Computed values

Crystal & Symmetry & System & Functional & Remark & Surface energy γ [J/m^2] \\
\hline
trigonal Au1 Ge2 Sb1 Te5(11$\bar{2}$0) slab & P3m1 & film thickness 6.3 Å & DFT-LDA & doubtful: it includes the strain energy of another functional's geometry & 0.5 \\